compound & case & functional & remark & result \\
\hline
SiHCl$_{3}$ + SiF$_{4}$ → SiCl$_{3}$F + SiHF$_{3}$ (gas-phase ligand exchange) & - & transition-state theory with Eckart tunneling on r²SCAN-D4//ωB97X-D3(BJ) & not checked against measurements & log10 k at 100 °C (high-pressure limit, k in cm³ molecule⁻¹ s⁻¹) -39.5; log10 k at 200 °C (high-pressure limit, k in cm³ molecule⁻¹ s⁻¹) -34.2; log10 k at 300 °C (high-pressure limit, k in cm³ molecule⁻¹ s⁻¹) -30.7; log10 k at 400 °C (high-pressure limit, k in cm³ molecule⁻¹ s⁻¹) -28.2 \\
gas-phase reaction of Cp2WH2 with SiCl$_{4}$ to give Cp2W(H)Cl and SiHCl$_{3}$ & - & transition-state theory with Eckart tunneling on ωB97M-V//ωB97X-D3(BJ) & not checked against measurements & log10 k at 100 °C (high-pressure limit, k in cm³ molecule⁻¹ s⁻¹) -35.9; log10 k at 200 °C (high-pressure limit, k in cm³ molecule⁻¹ s⁻¹) -31.5; log10 k at 300 °C (high-pressure limit, k in cm³ molecule⁻¹ s⁻¹) -28.6; log10 k at 400 °C (high-pressure limit, k in cm³ molecule⁻¹ s⁻¹) -26.6 \\
gas-phase oxidative addition MoHCp(CO)2 + SiH2Cl2 → MoH(SiH2Cl)CpCl(CO)2 & - & transition-state theory with Eckart tunneling on r²SCAN-D4//ωB97X-D3(BJ) & the same calculation in ωB97M-V missed its lab check on rates; overstated, as the saddle lies below the reactants; may be far slower at low pressure & log10 k at 100 °C (high-pressure limit, k in cm³ molecule⁻¹ s⁻¹) -9.7; log10 k at 200 °C (high-pressure limit, k in cm³ molecule⁻¹ s⁻¹) -10.5; log10 k at 300 °C (high-pressure limit, k in cm³ molecule⁻¹ s⁻¹) -11.4; log10 k at 400 °C (high-pressure limit, k in cm³ molecule⁻¹ s⁻¹) -12.0 \\
GaF$_{3}$ + GeH$_{4}$ → GaHF$_{2}$ + GeH$_{3}$F (gas-phase ligand exchange) & - & transition-state theory with Eckart tunneling on CCSD(T)//ωB97X-D3(BJ) & not checked against measurements; its basis overbinds saddles with such heavy atoms, so the barrier is probably too low & log10 k at 100 °C (high-pressure limit, k in cm³ molecule⁻¹ s⁻¹) -17.4; log10 k at 200 °C (high-pressure limit, k in cm³ molecule⁻¹ s⁻¹) -16.4; log10 k at 300 °C (high-pressure limit, k in cm³ molecule⁻¹ s⁻¹) -15.7; log10 k at 400 °C (high-pressure limit, k in cm³ molecule⁻¹ s⁻¹) -15.2 \\
the gas-phase silylation Ti(CH3)Cl3 + SiH2Cl2 → Ti(SiHCl2)Cl3 + CH4 & - & transition-state theory with Eckart tunneling on CCSD(T)//ωB97X-D3(BJ) & not checked against measurements; its basis overbinds saddles with such heavy atoms, so the barrier is probably too low & log10 k at 100 °C (high-pressure limit, k in cm³ molecule⁻¹ s⁻¹) -30.4; log10 k at 200 °C (high-pressure limit, k in cm³ molecule⁻¹ s⁻¹) -27.3; log10 k at 300 °C (high-pressure limit, k in cm³ molecule⁻¹ s⁻¹) -25.2; log10 k at 400 °C (high-pressure limit, k in cm³ molecule⁻¹ s⁻¹) -23.7 \\
gas-phase ligand exchange W((CH3)3CN)2(N(CH3)2)2 + Si2H6 → WH((CH3)3CN)2(N(CH3)2) + CH3N(CH3)SiH2SiH3 & - & transition-state theory with Eckart tunneling on ωB97M-V//ωB97X-D3(BJ) & not checked against measurements & log10 k at 100 °C (high-pressure limit, k in cm³ molecule⁻¹ s⁻¹) -23.0; log10 k at 200 °C (high-pressure limit, k in cm³ molecule⁻¹ s⁻¹) -21.6; log10 k at 300 °C (high-pressure limit, k in cm³ molecule⁻¹ s⁻¹) -20.7; log10 k at 400 °C (high-pressure limit, k in cm³ molecule⁻¹ s⁻¹) -20.0 \\
reaction of GeCl(OCH$_{3}$)$_{3}$ with CH$_{3}$OH to form Ge(OCH$_{3}$)$_{4}$ and HCl in the gas phase & - & transition-state theory with Eckart tunneling on PW6B95-D3(BJ)//ωB97X-D3(BJ) & the same calculation in ωB97M-V missed its lab check on rates & log10 k at 100 °C (high-pressure limit, k in cm³ molecule⁻¹ s⁻¹) -22.8; log10 k at 200 °C (high-pressure limit, k in cm³ molecule⁻¹ s⁻¹) -21.1; log10 k at 300 °C (high-pressure limit, k in cm³ molecule⁻¹ s⁻¹) -20.0; log10 k at 400 °C (high-pressure limit, k in cm³ molecule⁻¹ s⁻¹) -19.2 \\
gas-phase protolysis Hf(N(CH3)2)3Cp + CH3OH → Hf(N(CH3)2)2(CH3O)Cp + HN(CH3)2 & - & transition-state theory with Eckart tunneling on PBE0-D3(BJ)//ωB97X-D3(BJ) & the same calculation in ωB97M-V missed its lab check on rates; a lower saddle may exist; overstated, as the saddle lies below the reactants & log10 k at 100 °C (high-pressure limit, k in cm³ molecule⁻¹ s⁻¹) -13.6; log10 k at 200 °C (high-pressure limit, k in cm³ molecule⁻¹ s⁻¹) -14.0; log10 k at 300 °C (high-pressure limit, k in cm³ molecule⁻¹ s⁻¹) -14.2; log10 k at 400 °C (high-pressure limit, k in cm³ molecule⁻¹ s⁻¹) -14.4 \\
gas-phase reaction between Zn(C$_{2}$H$_{5}$)$_{2}$ and CH$_{3}$ yielding Zn(C$_{2}$H$_{4}$)(C$_{2}$H$_{5}$) and CH$_{4}$ by abstraction & - & transition-state theory with Eckart tunneling on r²SCAN-D4//ωB97X-D3(BJ) & - & log10 k at 100 °C (high-pressure limit, k in cm³ molecule⁻¹ s⁻¹) -15.7; log10 k at 200 °C (high-pressure limit, k in cm³ molecule⁻¹ s⁻¹) -15.2; log10 k at 300 °C (high-pressure limit, k in cm³ molecule⁻¹ s⁻¹) -14.8; log10 k at 400 °C (high-pressure limit, k in cm³ molecule⁻¹ s⁻¹) -14.5 \\
reaction of W(NH$_{2}$)F$_{5}$ with NH$_{3}$ to form W(NH$_{2}$)$_{2}$F$_{4}$ and HF in the gas phase & - & transition-state theory with Eckart tunneling on ωB97M-V//ωB97X-D3(BJ) (ωB97X-V for some structures) & this method missed its lab check on rates & log10 k at 100 °C (high-pressure limit, k in cm³ molecule⁻¹ s⁻¹) -23.3; log10 k at 200 °C (high-pressure limit, k in cm³ molecule⁻¹ s⁻¹) -21.4; log10 k at 300 °C (high-pressure limit, k in cm³ molecule⁻¹ s⁻¹) -20.0; log10 k at 400 °C (high-pressure limit, k in cm³ molecule⁻¹ s⁻¹) -19.1 \\
reaction of Pt(CH$_{3}$)(NH$_{2}$)(CO)$_{2}$ with NH$_{3}$ to form Pt(NH$_{2}$)$_{2}$(CO)$_{2}$ and CH$_{4}$ in the gas phase & - & transition-state theory with Eckart tunneling on ωB97M-V//ωB97X-D3(BJ) & this method missed its lab check on rates & log10 k at 100 °C (high-pressure limit, k in cm³ molecule⁻¹ s⁻¹) -42.9; log10 k at 200 °C (high-pressure limit, k in cm³ molecule⁻¹ s⁻¹) -36.9; log10 k at 300 °C (high-pressure limit, k in cm³ molecule⁻¹ s⁻¹) -32.8; log10 k at 400 °C (high-pressure limit, k in cm³ molecule⁻¹ s⁻¹) -29.9 \\
reaction of Hf(CH$_{3}$O)(OH)$_{3}$ with H$_{2}$O to form Hf(OH)$_{4}$ and CH$_{3}$OH in the gas phase & - & transition-state theory with Eckart tunneling on CCSD(T)//ωB97X-D3(BJ) & the same calculation in ωB97M-V missed its lab check on rates; overstated, as the saddle lies below the reactants; its basis overbinds saddles with such heavy atoms, so the barrier is probably too low & log10 k at 100 °C (high-pressure limit, k in cm³ molecule⁻¹ s⁻¹) -13.8; log10 k at 200 °C (high-pressure limit, k in cm³ molecule⁻¹ s⁻¹) -13.9; log10 k at 300 °C (high-pressure limit, k in cm³ molecule⁻¹ s⁻¹) -13.9; log10 k at 400 °C (high-pressure limit, k in cm³ molecule⁻¹ s⁻¹) -13.9 \\
the gas-phase ligand exchange SnCl4 + SiF4 → SnCl3F + SiClF3 & - & transition-state theory with Eckart tunneling on CCSD(T)//ωB97X-D3(BJ) & not checked against measurements; its basis overbinds saddles with such heavy atoms, so the barrier is probably too low & log10 k at 100 °C (high-pressure limit, k in cm³ molecule⁻¹ s⁻¹) -33.7; log10 k at 200 °C (high-pressure limit, k in cm³ molecule⁻¹ s⁻¹) -29.6; log10 k at 300 °C (high-pressure limit, k in cm³ molecule⁻¹ s⁻¹) -26.8; log10 k at 400 °C (high-pressure limit, k in cm³ molecule⁻¹ s⁻¹) -24.8 \\
the gas-phase protolysis Ta((CH3)3CN)(N(CH3)2)3 + CH3CH(CH3)OH → Ta(CH3CH(CH3)O)((CH3)3CN)(N(CH3)2)2 + HN(CH3)2 & - & transition-state theory with Eckart tunneling on PBE0-D3(BJ)//ωB97X-D3(BJ) & the same calculation in ωB97M-V missed its lab check on rates; overstated, as the saddle lies below the reactants & log10 k at 100 °C (high-pressure limit, k in cm³ molecule⁻¹ s⁻¹) -12.3; log10 k at 200 °C (high-pressure limit, k in cm³ molecule⁻¹ s⁻¹) -13.2; log10 k at 300 °C (high-pressure limit, k in cm³ molecule⁻¹ s⁻¹) -13.7; log10 k at 400 °C (high-pressure limit, k in cm³ molecule⁻¹ s⁻¹) -14.0 \\
ReF6 + H2O2 → Re(OOH)F5 + HF (gas-phase protonolysis) & - & transition-state theory with Eckart tunneling on PBE0-D3(BJ)//ωB97X-D3(BJ) & the same calculation in ωB97M-V missed its lab check on rates; strong spin-orbit coupling is left out & log10 k at 100 °C (high-pressure limit, k in cm³ molecule⁻¹ s⁻¹) -22.3; log10 k at 200 °C (high-pressure limit, k in cm³ molecule⁻¹ s⁻¹) -20.6; log10 k at 300 °C (high-pressure limit, k in cm³ molecule⁻¹ s⁻¹) -19.4; log10 k at 400 °C (high-pressure limit, k in cm³ molecule⁻¹ s⁻¹) -18.6 \\
gas-phase oxidative addition Ir(Me-amd)(CO) + H2 → IrH2(Me-amd)(CO) & Me-amd: N,N'-dimethylacetamidinate & transition-state theory with Eckart tunneling on PW6B95-D3(BJ)//ωB97X-D3(BJ) & the same calculation in ωB97M-V missed its lab check on rates; in ωB97M-V at 300 °C it's limited by collisions, so only an upper bound; a lower saddle may exist; overstated, as the saddle lies below the reactants; may be far slower at low pressure & log10 k at 100 °C (high-pressure limit, k in cm³ molecule⁻¹ s⁻¹) -8.8; log10 k at 200 °C (high-pressure limit, k in cm³ molecule⁻¹ s⁻¹) -8.8; log10 k at 300 °C (high-pressure limit, k in cm³ molecule⁻¹ s⁻¹) -8.7; log10 k at 400 °C (high-pressure limit, k in cm³ molecule⁻¹ s⁻¹) -8.7 \\
ScBr$_{3}$ + SiCl(CH$_{3}$)$_{3}$ → ScBr$_{2}$Cl + SiBr(CH$_{3}$)$_{3}$ (gas-phase ligand exchange) & - & transition-state theory with Eckart tunneling on ωB97M-V//ωB97X-D3(BJ) & not checked against measurements; overstated, as the saddle lies below the reactants & log10 k at 100 °C (high-pressure limit, k in cm³ molecule⁻¹ s⁻¹) -14.7; log10 k at 200 °C (high-pressure limit, k in cm³ molecule⁻¹ s⁻¹) -14.8; log10 k at 300 °C (high-pressure limit, k in cm³ molecule⁻¹ s⁻¹) -14.8; log10 k at 400 °C (high-pressure limit, k in cm³ molecule⁻¹ s⁻¹) -14.9 \\
gas-phase reaction (MeCp)Rh(1,3-chd) + HCOOH → Rh(HCOO)(1,3-chd) + MeCpH & MeCpH: 1-methylcyclopentadiene, chd: 1,3-cyclohexadiene & transition-state theory with Eckart tunneling on PBE0-D3(BJ)//ωB97X-D3(BJ) & the same calculation in ωB97M-V missed its lab check on rates & log10 k at 100 °C (high-pressure limit, k in cm³ molecule⁻¹ s⁻¹) -29.7; log10 k at 200 °C (high-pressure limit, k in cm³ molecule⁻¹ s⁻¹) -26.6; log10 k at 300 °C (high-pressure limit, k in cm³ molecule⁻¹ s⁻¹) -24.5; log10 k at 400 °C (high-pressure limit, k in cm³ molecule⁻¹ s⁻¹) -23.1 \\
protolysis reaction ReCl$_{5}$(g) + (CH$_{3}$)$_{3}$CNH$_{2}$(g) → Re((CH$_{3}$)$_{3}$CNH)Cl$_{4}$(g) + HCl(g) & - & transition-state theory with Eckart tunneling on PW6B95-D3(BJ)//ωB97X-D3(BJ) (ωB97X-V for some structures) & the same calculation in ωB97M-V missed its lab check on rates; strong spin-orbit coupling is left out & log10 k at 100 °C (high-pressure limit, k in cm³ molecule⁻¹ s⁻¹) -16.2; log10 k at 200 °C (high-pressure limit, k in cm³ molecule⁻¹ s⁻¹) -16.0; log10 k at 300 °C (high-pressure limit, k in cm³ molecule⁻¹ s⁻¹) -15.8; log10 k at 400 °C (high-pressure limit, k in cm³ molecule⁻¹ s⁻¹) -15.7 \\
reaction of Cu(acac)2 with SiH$_{2}$I$_{2}$ in the gas phase to give Cu(acac)I and SiH$_{2}$IOC(CH$_{3}$)(CHC(CH$_{3}$)(O)) & acac: acetylacetonate & transition-state theory with Eckart tunneling on PBE0-D3(BJ)//ωB97X-D3(BJ) & not checked against measurements; part of the path wasn't followed, so the barrier may be higher & log10 k at 100 °C (high-pressure limit, k in cm³ molecule⁻¹ s⁻¹) -20.5; log10 k at 200 °C (high-pressure limit, k in cm³ molecule⁻¹ s⁻¹) -19.6; log10 k at 300 °C (high-pressure limit, k in cm³ molecule⁻¹ s⁻¹) -18.9; log10 k at 400 °C (high-pressure limit, k in cm³ molecule⁻¹ s⁻¹) -18.5 \\
the gas-phase abstraction Ti(CH3)2Cp2 + NH2 → Ti(CH2)(CH3)Cp2 + NH3 & - & transition-state theory with Eckart tunneling on PBE0-D3(BJ)//ωB97X-D3(BJ) & not checked against measurements & log10 k at 100 °C (high-pressure limit, k in cm³ molecule⁻¹ s⁻¹) -13.6; log10 k at 200 °C (high-pressure limit, k in cm³ molecule⁻¹ s⁻¹) -13.5; log10 k at 300 °C (high-pressure limit, k in cm³ molecule⁻¹ s⁻¹) -13.4; log10 k at 400 °C (high-pressure limit, k in cm³ molecule⁻¹ s⁻¹) -13.3 \\
SnCl$_{2}$ + SiH$_{2}$Cl$_{2}$ → SnHCl + SiHCl$_{3}$ (gas-phase ligand exchange) & - & transition-state theory with Eckart tunneling on ωB97M-V//ωB97X-D3(BJ) & not checked against measurements & log10 k at 100 °C (high-pressure limit, k in cm³ molecule⁻¹ s⁻¹) -24.1; log10 k at 200 °C (high-pressure limit, k in cm³ molecule⁻¹ s⁻¹) -22.2; log10 k at 300 °C (high-pressure limit, k in cm³ molecule⁻¹ s⁻¹) -20.9; log10 k at 400 °C (high-pressure limit, k in cm³ molecule⁻¹ s⁻¹) -20.0 \\
BBr$_{3}$ + Al(C$_{2}$H$_{5}$)$_{3}$ → BBr$_{2}$CH$_{2}$CH$_{3}$ + Al(C$_{2}$H$_{5}$)$_{2}$Br (gas-phase ligand exchange) & - & transition-state theory with Eckart tunneling on PW6B95-D3(BJ)//ωB97X-D3(BJ) & not checked against measurements; overstated, as the saddle lies below the reactants & log10 k at 100 °C (high-pressure limit, k in cm³ molecule⁻¹ s⁻¹) -15.0; log10 k at 200 °C (high-pressure limit, k in cm³ molecule⁻¹ s⁻¹) -15.1; log10 k at 300 °C (high-pressure limit, k in cm³ molecule⁻¹ s⁻¹) -15.2; log10 k at 400 °C (high-pressure limit, k in cm³ molecule⁻¹ s⁻¹) -15.2 \\
gas-phase ligand exchange MoH2(EtCp)2 + SiH3N(CH3)2 → MoH(N(CH3)2)(EtCp)2 + SiH4 & - & transition-state theory with Eckart tunneling on ωB97M-V//ωB97X-D3(BJ) & not checked against measurements; part of the path wasn't followed, so the barrier may be higher & log10 k at 100 °C (high-pressure limit, k in cm³ molecule⁻¹ s⁻¹) -48.2; log10 k at 200 °C (high-pressure limit, k in cm³ molecule⁻¹ s⁻¹) -41.7; log10 k at 300 °C (high-pressure limit, k in cm³ molecule⁻¹ s⁻¹) -37.4; log10 k at 400 °C (high-pressure limit, k in cm³ molecule⁻¹ s⁻¹) -34.4 \\
RhCl3 + SiH(CH3)3 → RhHCl2 + SiCl(CH3)3 (gas-phase ligand exchange) & - & transition-state theory with Eckart tunneling on r²SCAN-D4//ωB97X-D3(BJ) & not checked against measurements; in ωB97M-V at 300 °C it's limited by collisions, so only an upper bound; a ground state's spin is unsure; needs a change of spin, so may be far slower; overstated, as the saddle lies below the reactants & log10 of the high-pressure-limit rate constant (cm³ molecule⁻¹ s⁻¹) for the singlet pathway at 100 °C -9.5; log10 of the high-pressure-limit rate constant (cm³ molecule⁻¹ s⁻¹) for the singlet pathway at 200 °C -9.5; log10 of the high-pressure-limit rate constant (cm³ molecule⁻¹ s⁻¹) for the singlet pathway at 300 °C -9.4; log10 of the high-pressure-limit rate constant (cm³ molecule⁻¹ s⁻¹) for the singlet pathway at 400 °C -9.4 \\
GeCl$_{4}$ + In(CH$_{3}$)$_{3}$ → GeCl$_{3}$CH$_{3}$ + In(CH$_{3}$)$_{2}$Cl (gas-phase ligand exchange) & - & transition-state theory with Eckart tunneling on PBE0-D3(BJ)//ωB97X-D3(BJ) & not checked against measurements & log10 k at 100 °C (high-pressure limit, k in cm³ molecule⁻¹ s⁻¹) -24.8; log10 k at 200 °C (high-pressure limit, k in cm³ molecule⁻¹ s⁻¹) -22.8; log10 k at 300 °C (high-pressure limit, k in cm³ molecule⁻¹ s⁻¹) -21.5; log10 k at 400 °C (high-pressure limit, k in cm³ molecule⁻¹ s⁻¹) -20.6 \\
SiBr(CH$_{3}$)$_{3}$ + Al(CH$_{3}$)$_{3}$ → Si(CH$_{3}$)$_{4}$ + Al(CH$_{3}$)$_{2}$Br (gas-phase ligand exchange) & - & transition-state theory with Eckart tunneling on ωB97M-V//ωB97X-D3(BJ) & not checked against measurements & log10 k at 100 °C (high-pressure limit, k in cm³ molecule⁻¹ s⁻¹) -28.6; log10 k at 200 °C (high-pressure limit, k in cm³ molecule⁻¹ s⁻¹) -25.8; log10 k at 300 °C (high-pressure limit, k in cm³ molecule⁻¹ s⁻¹) -23.9; log10 k at 400 °C (high-pressure limit, k in cm³ molecule⁻¹ s⁻¹) -22.6 \\
the gas-phase protolysis Rh(C2H4)2Cp + CH3SH → Rh(C2H4)2(CH3S) + CpH & - & transition-state theory with Eckart tunneling on PW6B95-D3(BJ)//ωB97X-D3(BJ) & the same calculation in ωB97M-V missed its lab check on rates; part of the path wasn't followed, so the barrier may be higher & log10 k at 100 °C (high-pressure limit, k in cm³ molecule⁻¹ s⁻¹) -29.2; log10 k at 200 °C (high-pressure limit, k in cm³ molecule⁻¹ s⁻¹) -26.1; log10 k at 300 °C (high-pressure limit, k in cm³ molecule⁻¹ s⁻¹) -24.1; log10 k at 400 °C (high-pressure limit, k in cm³ molecule⁻¹ s⁻¹) -22.6 \\
reaction of VCl$_{4}$ with CH$_{3}$OH to form V(CH$_{3}$O)Cl$_{3}$ and HCl in the gas phase & - & transition-state theory with Eckart tunneling on ωB97M-V//ωB97X-D3(BJ) & this method missed its lab check on rates & log10 k at 100 °C (high-pressure limit, k in cm³ molecule⁻¹ s⁻¹) -15.9; log10 k at 200 °C (high-pressure limit, k in cm³ molecule⁻¹ s⁻¹) -15.4; log10 k at 300 °C (high-pressure limit, k in cm³ molecule⁻¹ s⁻¹) -15.0; log10 k at 400 °C (high-pressure limit, k in cm³ molecule⁻¹ s⁻¹) -14.7 \\
reaction of Ti(CH$_{3}$)Cl$_{3}$ with HCOOH to form Ti(HCOO)Cl$_{3}$ and CH$_{4}$ in the gas phase & - & transition-state theory with Eckart tunneling on ωB97M-V//ωB97X-D3(BJ) & this method missed its lab check on rates & log10 k at 100 °C (high-pressure limit, k in cm³ molecule⁻¹ s⁻¹) -20.1; log10 k at 200 °C (high-pressure limit, k in cm³ molecule⁻¹ s⁻¹) -19.1; log10 k at 300 °C (high-pressure limit, k in cm³ molecule⁻¹ s⁻¹) -18.5; log10 k at 400 °C (high-pressure limit, k in cm³ molecule⁻¹ s⁻¹) -18.0 \\
gas-phase oxidative addition WCp2 + HF → WHCp2F & - & transition-state theory with Eckart tunneling on PBE0-D3(BJ)//ωB97X-D3(BJ) & the same calculation in ωB97M-V missed its lab check on rates; needs a change of spin, so may be far slower; may be far slower at low pressure; a path in another spin may be far faster; strong spin-orbit coupling is left out & log10 k$_{HPL}$ (triplet pathway, T = 100 °C, k in cm³/molecule/s) -21.4; log10 k$_{HPL}$ (triplet pathway, T = 200 °C, k in cm³/molecule/s) -19.6; log10 k$_{HPL}$ (triplet pathway, T = 300 °C, k in cm³/molecule/s) -18.3; log10 k$_{HPL}$ (triplet pathway, T = 400 °C, k in cm³/molecule/s) -17.4 \\
reaction of MoO$_{2}$(NH$_{2}$)Cl with NH$_{3}$ to form MoO$_{2}$(NH$_{2}$)$_{2}$ and HCl in the gas phase & - & transition-state theory with Eckart tunneling on PBE0-D3(BJ)//ωB97X-D3(BJ) & the same calculation in ωB97M-V missed its lab check on rates & log10 k at 100 °C (high-pressure limit, k in cm³ molecule⁻¹ s⁻¹) -20.5; log10 k at 200 °C (high-pressure limit, k in cm³ molecule⁻¹ s⁻¹) -19.0; log10 k at 300 °C (high-pressure limit, k in cm³ molecule⁻¹ s⁻¹) -18.0; log10 k at 400 °C (high-pressure limit, k in cm³ molecule⁻¹ s⁻¹) -17.2 \\